DFT results

At the DFT (PBEsol) level, trigonal K2PtC2 [P-3m1] shows a conduction-band effective mass of 0.24 m_e. At the DFT (PBEsol) level, orthorhombic InGa2N3 [Imm2] shows a conduction-band effective mass of 0.07 m_e. According to r2SCAN meta-GGA, monoclinic ordered Mg0.5Cd0.25Zn0.25Se0.5S0.5 [C2/m] (superlattice period 2 + 2) has a conduction-band effective mass of 0.28 m_e. At the r2SCAN+D3(BJ) level, tetragonal ordered SrSe0.5S0.5 [P4/mmm] (superlattice period 1 + 1) (remark: doubtful) shows a conduction-band effective mass of 0.40 m_e. According to DFT-LDA, PbFCl-type BaFI has a conduction-band effective mass of 0.47 m_e. According to mBJ, aluminium arsenide has a conduction-band effective mass of 0.36 m_e. When it is measured, the electron mass is 0.35 m_e (zincblende, X minimum). According to DFT-LDA, trigonal ordered ZnTe0.25S0.25Se0.5 [P3m1] (superlattice period 2 + 2) has a conduction-band effective mass of 0.11 m_e. At the DFT (PBEsol) level, orthorhombic ordered NaMgSb0.5As0.5 [Pccm] (superlattice period 2 + 2) shows a conduction-band effective mass of 0.12 m_e. At the DFT (PBE) level, monoclinic ordered Sc0.25Al0.25In0.5N [P2/m] (superlattice period 1 + 1) shows a conduction-band effective mass of 0.14 m_e. At the GLLB-SC level, orthorhombic SbAsS2I2 [Pmc21] (superlattice period 2 + 2) shows a conduction-band effective mass of 0.35 m_e. According to DFT (PBE), orthorhombic RbO [Immm] has a conduction-band effective mass of 0.63 m_e. According to DFT (PBEsol), monoclinic AlGaO3 [Cm] (superlattice period 2 + 2) has a conduction-band effective mass of 0.42 m_e. According to GLLB-SC, monoclinic ordered SiTe0.5S1.5 [C2] has a conduction-band effective mass of 0.56 m_e. At the DFT (PBE) level, trigonal CaMg2Sb2 [P-3m1] shows a conduction-band effective mass of 0.30 m_e. According to PBEsol+D3, rhombohedral ordered MgS0.5Te0.5 [R3m] has a conduction-band effective mass of 0.22 m_e. According to WC, monoclinic ordered Cd0.75Zn0.25S0.5Te0.25Se0.25 [Pm] (superlattice period 1 + 1) has a conduction-band effective mass of 0.09 m_e. According to DFT (PBE), trigonal ScInGa2O6 [P-3m1] (superlattice period 1 + 1) has a conduction-band effective mass of 0.28 m_e. According to DFT (PBEsol), ScAlO3 [Pm-3m] has a conduction-band effective mass of 0.59 m_e. At the GLLB-SC level, tetragonal ordered Hf0.5Ti0.5O2 [P-4m2] (remark: doubtful) shows a conduction-band effective mass of 1.54 m_e. At the DFT-LDA level, tetragonal ordered TiPtSi0.5Ge0.5 [P-4m2] (superlattice period 2 + 2) (remark: doubtful) shows a conduction-band effective mass of 0.53 m_e. At the r2SCAN meta-GGA level, Mg2TlInH6 [P4/mmm] (1 + 1 superlattice) (remark: doubtful: the gap is so narrow that the bands may be inverted) shows a conduction-band effective mass of 0.25 m_e. According to DFT (PBEsol), BaSrTiSnO6 [P4mm] (1 + 1 superlattice) (remark: doubtful) has a conduction-band effective mass of 0.65 m_e. At the DFT (PBEsol) level, tetragonal ordered Al0.5Ga0.5N [P-4m2] (superlattice period 3 + 3) shows a conduction-band effective mass of 0.24 m_e. According to DFT-LDA, tetragonal Ag4TiSe4 [I-42m] has a conduction-band effective mass of 1.21 m_e.